Calculated properties

We ran WC on a neutral missing nickel atom (V(Ni)) in CaNi2Ga [P63/mmc, #194] (32-atom host supercell, chemical potentials taken from the elemental phases) (remark: doubtful: it includes the strain energy of another functional's geometry) and found that its formation enthalpy is 0.75 eV.
We ran r²SCAN on an YScMn2CSi2(0 1 0) slab [Cm, #8] (t_film = 3.7 Å) and found that its net magnetization is 1.06 μB per atom.
When the (10-10) surface of Ti5In [P-62m] (17.5 Å film) is calculated with r2SCAN+SOC, the E_vac − E_F is 3.08 eV.
When Mn3Cr2Fe3Co3Si5 [R3m, #160] is calculated with OFR2 (remark: doubtful), the net magnetization is 0.50 μB per atom.
We ran HSE12 on an Au2Cu3(0001) slab [R-3m, #166] (t_film = 10.7 Å) and found that its theoretical electronic band gap is 0.00 eV.
Experiment gives Cu2GeSe3 (Imm2) a band gap of 0.8 eV (thermal gap). When Cu2GeSe3 [Cm] is calculated with GGA-PBEsol (remark: doubtful: it relaxed to a cell whose proportions differ from the given one's by over 8%), the theoretical electronic band gap is 0.00 eV.
When a lead dopant on a lutetium site (Pb(Lu)) in LiLuC2O6 [R-3, #148] (1 out of 4) is calculated with r2SCAN+rVV10, the theoretical largest spacing between adjacent energy levels near the Fermi level is 4.056 eV and the theoretical E_gap (HOMO-LUMO) is 0.238 eV.
When the (001) surface of LaNiGe2 [Cmcm] (4.2 Å film) is calculated with r²SCAN, the E_vac − E_F is 3.77 eV.
We ran r2SCAN+rVV10 on Y3AlSe2 [Immm] and found that its electronic density of states near the Fermi level (within about 0.2 eV) is 0.205 states/eV per atom.
We ran rVV10 on an indium dopant on a tin site (In(Sn)) in SnH2F2 [P21, #4] (1 out of 6) and found that its total magnetic moment per cell is 1 μ_B.
We ran r²SCAN on La substituting for Ba (site 2 of 2) in BaGaGe [P63/mmc] (1 in 12) and found that its electronic density of states near the Fermi level (within about 0.4 eV) is 0.394 states/eV per atom.
We ran r²SCAN on Y5Ir2Ga [Fmmm, #69] and found that its electronic density of states near the Fermi level (within about 0.4 eV) is 0.882 states/eV per atom.
When Cd2OS [Pnma, #62] is calculated with BEEF-vdW, the theoretical largest spacing between adjacent energy levels near the Fermi level is 0.239 eV and the theoretical E_gap (HOMO-LUMO) is 0.239 eV.
We ran GGA-PBEsol on a neutral scandium antisite on the platinum site (Sc(Pt)) (site 3 of 3) in Sc2Pt4AlSi3 [P-4m2, #115] (40-atom host supercell, chemical potentials taken from the elemental phases) and found that its formation enthalpy is 3.33 eV.
When a Ti2As(0 0 1) slab [Pnma, #62] (t_film = 16.3 Å) is calculated with GGA-PBEsol, the electronic density of states near the Fermi level (within about 0.2 eV) is 0.964 states/eV per atom.
We ran GGA-PBEsol on a neutral gold antisite on the scandium site (Au(Sc)) in Sc2PdAu [P4/mmm, #123] (32-site supercell) and found that its electronic density of states near the Fermi level (within about 0.4 eV) is 0.701 states/eV per atom.